Computed values

DFT-r2SCAN predicts that Cr3GaN (P-4m2, No. 115) has a shear modulus of 68 GPa and a Young's modulus of 173 GPa. DFT-r2SCAN predicts that TaGa2 (I4_1/amd, No. 141) has a formation energy of -0.17 eV per atom. r2SCAN+U predicts that GdTiSbO6 (P312, No. 149) has a shear modulus of 71 GPa and a Young's modulus of 185 GPa. r2SCAN+rVV10 gives InSiTe3 (P-31m) a density of 5.58 g/cm³, an energy above competing phases of -40 meV/atom and a cohesive energy of 3.29 eV/atom. DFT-r2SCAN predicts that CuSbS (Pnma) has a shear modulus of 27 GPa and a Young's modulus of 70 GPa. DFT-r2SCAN predicts that Ag2InF6 (P321, No. 150) has a magnetic moment of 0.11 μB per atom. Eliashberg theory (on r2SCAN's linear response, with PBEsol's spin-orbit correction) predicts that Ta3Nb2Ru (Imma, No. 74) has a Sommerfeld coefficient γ in r2SCAN, with any correction for spin-orbit coupling of 16.84 mJ/(mol K²), a superconducting temperature by anisotropic Eliashberg theory in r2SCAN, with any correction for spin-orbit coupling of 1.2 K, an electron-phonon coupling λ of 0.50, a superconducting temperature by isotropic Eliashberg theory of 1.1 K, a London penetration depth without defects in r2SCAN, with any correction for spin-orbit coupling of 44 nm and a coherence length without defects of 407 nm. DFT-r2SCAN predicts that MnFeB2 (P21/m) has a shear modulus of 183 GPa and a Young's modulus of 436 GPa.